DFT results

We ran vdW-DF3-opt2 on Sc3GaO (Pm-3m) and found that its calculated band-gap energy is 0.00 eV.
We ran rVV10 on NiPt2Se6 (R-3) and found that its density of states N(E) averaged over approximately E_F ± 0.4 eV is 0.418 states/eV per atom, its Hill-averaged shear modulus G_H is 29.43 GPa, its polycrystalline Young's modulus (Hill) is 75.69 GPa, its largest normal-mode wavenumber at the simulation cell's Brillouin-zone center is 235.7 cm^-1, its enthalpy of mixing ΔH_mix from the P-3m1 end members NiSe2 and PtSe2 is 10.89 meV/atom and its Poisson's ratio (Hill) is 0.286.